First-principles data

the Ni2AuCu8 (001) surface (space group #12) (5.5 Å film) was studied in r2SCAN, where its calculated VBM–CBM gap equals 0.00 eV.
Within HSE06, the (010) surface of Hf2Se3 (space group C2/c) (16.7 Å film) is found to have a calculated VBM–CBM gap of 0.00 eV.
Within r2SCAN, a (110) film of RhNiAl2 (about 12 Å thick, with Co for the outermost Al) is found to have a calculated VBM–CBM gap of 0.00 eV.
Within HSE06, CsCl-type LaTl (space group #221) is found to have a calculated VBM–CBM gap of 0.00 eV.